Calculated properties

crystal	space group	functional	birefringence	refractive index
ZrMg2O4	#91	r2SCANh, of the electrons alone, at long wavelengths	0.003	1.823
HgTb2O4	#12	r2SCANh, of the electrons alone, at long wavelengths	0.135	2.052
SnAl2Ga3La3O14	#150	r2SCANh, of the electrons alone, at long wavelengths	0.001	1.875
Sc2Mo3O12	Pbcn	HSE06, of the electrons alone, at long wavelengths	0.023	1.718